First-principles data

amorphous InGaZnO4 quenched at 3 K/ps, Ga atom (with a share of the trapped electrons; neighbours O at 1.94, 1.94 and 1.96 Å; nearest metal Zn at 2.44 Å; 1.39 Å from the defect) at an O vacancy (charge 0; the missing O was bonded to 1 Ga and 2 Zn; nearest metals Ga at 1.4 Å, Zn at 1.8 Å, Zn at 1.9 Å, Ga at 2.9 Å and Ga at 3.0 Å) by HSE06 on r2SCAN geometries (remark: such values missed their lab check; a learned potential made the glass) → NQCC C_Q for Ga-71 -24.2 MHz, asymmetry parameter of the nuclear quadrupole interaction 0.71
α-quartz SiO2(0001) with 9.7 geminal silanols per nm², etch step (*O)2Si(OH)2 + H3PO4(g) → (*O)Si(OH)2(OPO(OH)2) + *OH (H3PO4 breaking the Si-O back bond), 1.44 nm² cell by r2SCAN+rVV10 → Si–O distance of the newly created bond at the product geometry 1.67 Å, O–H distance of the newly created bond at the product geometry 0.98 Å